DFT results

When pyrochlore Y2Pt2O7 is calculated with derived from the RPA on formation and cohesion (on r²SCAN's orbitals), the formation energy per oxygen atom in the random phase approximation is -3.48 eV.
When Sr4LaO(BO3)3 (Cm) is calculated with derived from the RPA on formation and cohesion (on r²SCAN's orbitals), the formation energy per oxygen atom in the random phase approximation is -5.74 eV.
When spinel Mg2GeO4 is calculated with derived from the RPA on formation and cohesion (on r²SCAN's orbitals), the formation energy per oxygen atom in the random phase approximation is -4.64 eV.
We ran derived from the RPA on formation and cohesion (on r²SCAN's orbitals) on GaSbO4 (Cmmm) and found that its formation energy per oxygen atom in the random phase approximation is -2.73 eV.
When alpha-B2O3 (P3121) is calculated with derived from the RPA on formation and cohesion (on r²SCAN's orbitals), the formation energy per oxygen atom in the random phase approximation is -4.30 eV.
When SrZr(BO3)2 (R-3) is calculated with derived from the RPA on formation and cohesion (on r²SCAN's orbitals), the formation energy per oxygen atom in the random phase approximation is -5.29 eV.